Simulation summary

| Crystal | Symmetry | Method | net magnetic moment μ [μ_B/atom] |
|---|---|---|---|
| KZnSb | P6<sub>3</sub>/mmc | r²SCAN+rVV10 | 0.00 |
| (ClO<sub>2</sub>F)<sub>2</sub>·HF | P1 | r²SCAN+rVV10 | 0.00 |